Computed values

Task: estimate the hybrid DFT (HSE06) result for substitutional Se on the C site (Se_C) in 4H-SiC (4H polytype, charge +1, spin 1/2, on the hexagonal site of C, about Cs symmetry, nucleus: Si with 4 C at 1.87 to 1.90 Å, 3.14 Å from the atom with the most spin, mean of 2 alike) (remark: rough, as it's sensitive to the k-mesh; the isotropic part lacks core polarization).
Answer: smallest-magnitude principal value of the ²⁹Si hyperfine tensor -18.2 MHz, intermediate-magnitude principal value of the ²⁹Si hyperfine tensor -18.4 MHz and ²⁹Si principal hyperfine coupling constant of largest magnitude -22.1 MHz

Task: estimate the hybrid DFT (HSE06) result for the Au-Ga pair (Au_Si–Ga_Si) in diamond cubic Si (charge +1, spin 1/2, about Cs symmetry, nucleus: Si with 3 Si at 2.34 to 2.36 Å and 1 Au at 2.42 Å, with the most spin) (remark: the isotropic part lacks core polarization).
Answer: smallest-magnitude principal value of the ²⁹Si hyperfine tensor -36.3 MHz, intermediate-magnitude principal value of the ²⁹Si hyperfine tensor -37.3 MHz and ²⁹Si principal hyperfine coupling constant of largest magnitude -125 MHz